Calculated properties

Crystal	Space group	Case	Functional	Remark	Result
coesite (SiO2)	-	electrons in the conduction band	HSE06+SOC	-	Seebeck coefficient at 300 K and a carrier concentration of 1e+18 cm⁻³ -396 μV K⁻¹; Seebeck coefficient at 300 K and a carrier concentration of 1e+19 cm⁻³ -206 μV K⁻¹; Seebeck coefficient at 300 K and a carrier concentration of 1e+20 cm⁻³ -65 μV K⁻¹
Ta2Se	P4/nmm	-	r2SCAN+rVV10	-	rms displacement of Ta along c at 298 K 0.073 Å; rms displacement of Ta perpendicular to c at 298 K 0.060 Å; rms displacement of Se along c at 298 K 0.085 Å; rms displacement of Se perpendicular to c at 298 K 0.072 Å
ZnRaAsF	P4/nmm	-	r2SCAN meta-GGA	-	rms vibrational amplitude of radium along a single axis at T = 298 K 0.096 Å; rms vibrational amplitude of zinc along a single axis at T = 298 K 0.111 Å; rms vibrational amplitude of arsenic along a single axis at T = 298 K 0.096 Å; rms vibrational amplitude of fluorine along a single axis at T = 298 K 0.113 Å
SrCa2S3	Immm	at 600 K	r2SCAN meta-GGA	-	lattice thermal conductivity κL of an individual 100 nm crystallite along the a axis 3.4 W/(m·K); κL along b in a single 100 nm grain 3.2 W/(m·K); phonon thermal conductivity in the c direction inside one 100 nm grain 2.5 W/(m·K)
Sr2Si5N8	Pmn21	electrons in the conduction band	r2SCAN+SOC	-	Seebeck coefficient at 900 K and a carrier concentration of 1e+18 cm⁻³ -748 μV K⁻¹; Seebeck coefficient at 900 K and a carrier concentration of 1e+19 cm⁻³ -550 μV K⁻¹; Seebeck coefficient at 900 K and a carrier concentration of 1e+20 cm⁻³ -352 μV K⁻¹; Seebeck coefficient at 900 K and a carrier concentration of 1e+21 cm⁻³ -161 μV K⁻¹
K2ZrN6H12	R-3c	-	r2SCAN meta-GGA	-	rms displacement of H along c at 298 K 0.214 Å; rms displacement of H perpendicular to c at 298 K 0.203 Å
Nb7As4	C2/m	-	GGA-PBEsol	-	phonon energy ħω below which 50% of the resistivity ρ(77 K) arises 15 meV
Nd2O2S	P-3m1	free holes	HSE06 hybrid DFT	-	Seebeck coefficient at 900 K and a carrier concentration of 1e+18 cm⁻³ 737 μV K⁻¹; Seebeck coefficient at 900 K and a carrier concentration of 1e+19 cm⁻³ 539 μV K⁻¹; Seebeck coefficient at 900 K and a carrier concentration of 1e+20 cm⁻³ 341 μV K⁻¹; Seebeck coefficient at 900 K and a carrier concentration of 1e+21 cm⁻³ 150 μV K⁻¹
Ga5AuTe8	C2	-	r2SCAN+SOC	The undoped crystal's own electrons and holes change the coefficient by 10 μV/K or more up to 10¹⁸ per cm³ at 300 K, up to 10¹⁹ at 600 K and up to 10²⁰ at 900 K, and the second set's often at heavier doping and lower temperature too. Those values, of which some even have their sign reversed, hang on the gap, and on giving electrons and holes the same relaxation time. r2SCAN usually makes a gap too narrow. HSE06 gives these bands a gap of 0.44 eV	smallest principal value of intrinsic σ/τ at 300 K 0.063 ×10¹⁸ per Ω m s; smallest principal value of intrinsic σ/τ at 600 K 0.68 ×10¹⁸ per Ω m s; smallest principal value of intrinsic σ/τ at 900 K 2.1 ×10¹⁸ per Ω m s
FeYSr2O5	Cmc21	-	r2SCAN+U	-	lattice vibrational free energy at 50 K 54 meV per atom; lattice vibrational free energy at 100 K 52 meV per atom; lattice vibrational free energy at 200 K 41 meV per atom; lattice vibrational free energy at 298 K 21 meV per atom; lattice vibrational free energy at 600 K -78 meV per atom; lattice vibrational free energy at 1000 K -267 meV per atom
Fe2Sr2OS2F2	I4/mmm	-	r2SCAN meta-GGA	-	formation enthalpy -2.38 eV per atom
Bi2SnSe4	R-3m	holes	HSE06+SOC	-	Seebeck coefficient at 300 K and a carrier concentration of 1e+18 cm⁻³ 518 μV K⁻¹; Seebeck coefficient at 300 K and a carrier concentration of 1e+19 cm⁻³ 349 μV K⁻¹; Seebeck coefficient at 300 K and a carrier concentration of 1e+20 cm⁻³ 191 μV K⁻¹; Seebeck coefficient at 300 K and a carrier concentration of 1e+21 cm⁻³ 75 μV K⁻¹
InBr2	Pnna	-	r2SCAN+rVV10 and r2SCAN	-	centre of the most intense infrared absorption band 221 cm⁻¹; IR intensity of the most intense mode 55.2 km/mol; IR intensity summed over all modes 295 km/mol; highest polar LO phonon frequency 248 cm⁻¹
kiddcreekite (WSnCu6S8)	-	electrons in the conduction band	HSE06+SOC	-	Seebeck coefficient at 900 K and a carrier concentration of 1e+18 cm⁻³ -556 μV K⁻¹; Seebeck coefficient at 900 K and a carrier concentration of 1e+19 cm⁻³ -363 μV K⁻¹; Seebeck coefficient at 900 K and a carrier concentration of 1e+20 cm⁻³ -204 μV K⁻¹; Seebeck coefficient at 900 K and a carrier concentration of 1e+21 cm⁻³ -108 μV K⁻¹
AuBaF4	I4/mcm	-	r2SCAN and HSE06	-	ε∞ 2.52; vibrational part of the static dielectric constant 4.06; refractive index n 1.59; birefringence 0.050; sub-bandgap reflectance 0.051; electronic polarizability 8.71 Å³ per formula unit
PtNiZnO4	Imma	for T = 600 K	r2SCAN+U	-	lattice thermal conductivity (kL) 16 W/(m·K); isotopically pure lattice thermal conductivity 16 W/(m·K); κph with boundary scattering for 100 nm grains 8.0 W/(m·K); lattice heat diffusivity 4.5 mm²/s; volumetric heat capacity at constant volume 3.49 MJ/(m³ K); heat-capacity-weighted anharmonic phonon linewidth as a percentage of frequency 1.8
Pt3Fe5	Cmmm	-	GGA-PBEsol	-	intrinsic resistivity at 300 K 5.6 micro-ohm cm
AlGaZnO4	Imma	for T = 300 K	r2SCAN meta-GGA	-	median phonon MFP for thermal transport 130 nm; median vg (heat carriers) 4.2 km/s; thermal-conductivity-weighted median phonon lifetime 30 ps
Mo2VSe2S4	P3m1	-	r2SCAN+rVV10	has imaginary modes; may be too low, without LO-TO splitting	high-frequency edge of the phonon DOS 465 cm⁻¹
NbVP	Pnma	-	r2SCAN meta-GGA	without LO-TO splitting	highest Γ-point phonon frequency 447 cm⁻¹
Nb3Si	I-4	-	r2SCAN meta-GGA	-	mean vibrational wavenumber of the Nb sublattice 167 cm⁻¹; mean vibrational wavenumber of the Si sublattice 340 cm⁻¹
ordered Mg0.2Hg0.4Cd0.4Te	I-4m2	-	r2SCAN+SOC	The undoped crystal's own electrons and holes change the coefficient by 10 μV/K or more up to 10¹⁸ per cm³ at 600 K and up to 10¹⁹ at 900 K, and the second set's often at heavier doping and lower temperature too. Those values, of which some even have their sign reversed, hang on the gap, and on giving electrons and holes the same relaxation time. r2SCAN usually makes a gap too narrow. HSE06 gives these bands a gap of 0.77 eV	undoped electrical conductivity over relaxation time along the a axis at 300 K 0.00014 ×10¹⁸ per Ω m s; undoped electrical conductivity over relaxation time along the a axis at 600 K 0.036 ×10¹⁸ per Ω m s; undoped electrical conductivity over relaxation time along the a axis at 900 K 0.27 ×10¹⁸ per Ω m s; c-axis electrical conductivity per relaxation time σ/τ of the undoped material at 300 K 0.00012 ×10¹⁸ per Ω m s; c-axis electrical conductivity per relaxation time σ/τ of the undoped material at 600 K 0.028 ×10¹⁸ per Ω m s; c-axis electrical conductivity per relaxation time σ/τ of the undoped material at 900 K 0.21 ×10¹⁸ per Ω m s
ordered BaTe0.25Se0.5S0.25	Imma	-	r2SCAN+rVV10	without LO-TO splitting	highest Γ-point phonon frequency 173 cm⁻¹
CeLi8O6	R-3	electrons in the conduction band	HSE06+SOC	The electrons are so heavy that they may hop rather than move in bands, which the calculation assumes	Seebeck coefficient at 900 K and a carrier concentration of 1e+18 cm⁻³ -924 μV K⁻¹; Seebeck coefficient at 900 K and a carrier concentration of 1e+19 cm⁻³ -726 μV K⁻¹; Seebeck coefficient at 900 K and a carrier concentration of 1e+20 cm⁻³ -527 μV K⁻¹; Seebeck coefficient at 900 K and a carrier concentration of 1e+21 cm⁻³ -331 μV K⁻¹